1. cubic Cs2RbAlF6 in Fm-3m, #225: SevenNet-0 (machine-learned potential) enthalpy of formation -3.1 eV/atom